Calculated properties

## RuO₂Cl₂ → RuOCl₂ + O (gas phase)
B2GP-PLYP-D3(BJ)//ωB97X-D3(BJ) results
remark: not checked against measurements; a ground state's spin is unsure
bond dissociation energy (BDE) at 0 K: 4.15 eV

## the gas-phase dissociation V(SiH3)3 → V(SiH3)2 + SiH3
r²SCAN-D4//ωB97X-D3(BJ) results
remark: not checked against measurements
bond dissociation energy (BDE) at 0 K: 1.65 eV

## the gas-phase dissociation BMe2(OiPr) → BMe2 + OiPr
CCSD(T)//ωB97X-D3(BJ) results
remark: not checked against measurements
bond dissociation energy (BDE) at 0 K: 5.98 eV

## the gas-phase dissociation CBrI → CI + Br
ωB97M-V//ωB97X-D3(BJ) results
remark: not checked against measurements
bond dissociation energy (BDE) at 0 K: 2.68 eV

## gas-phase dissociation SnMeCl2 → SnCl2 + CH3
CCSD(T)//ωB97X-D3(BJ) results
remark: not checked against measurements
bond dissociation energy (BDE) at 0 K: 0.92 eV

## loss of AsH₃ from MoO₂Cl₂(AsH₃) to give MoO₂Cl₂ in the gas phase
r²SCAN-D4//ωB97X-D3(BJ) results
remark: not checked against measurements
bond dissociation energy (BDE) at 0 K: 0.02 eV

## gas-phase dissociation BH3(PMe3) → BH2(PMe3) + H
PBE0-D3(BJ)//ωB97X-D3(BJ) results
remark: not checked against measurements
bond dissociation energy (BDE) at 0 K: 3.80 eV

## the gas-phase dissociation c-C4H2F4 → C4HF4 (SMILES FC1(F)[C]=CC1(F)F) + H, parent molecule: 3,3,4,4-tetrafluorocyclobutene
ωB97M-V//ωB97X-D3(BJ) results
remark: not checked against measurements
bond dissociation energy (BDE) at 0 K: 5.01 eV

## gas-phase dissociation GeCl2(NEt2) → GeCl2 + NEt2
B2GP-PLYP-D3(BJ)//ωB97X-D3(BJ) results
remark: not checked against measurements
bond dissociation energy (BDE) at 0 K: 1.31 eV

## gas-phase dissociation Ta(O)H(OiPr)2 → TaO(OiPr)2 + H
r²SCAN-D4//ωB97X-D3(BJ) results
remark: not checked against measurements
bond dissociation energy (BDE) at 0 K: 3.41 eV

## SeOF₄ → SeOF₃ + F (gas phase)
r²SCAN-D4//ωB97X-D3(BJ) results
remark: not checked against measurements
bond dissociation energy (BDE) at 0 K: 2.94 eV

## the gas-phase dissociation SiHMe2Cl → SiMe2Cl + H
r²SCAN-D4//ωB97X-D3(BJ) results
remark: not checked against measurements
bond dissociation energy (BDE) at 0 K: 3.76 eV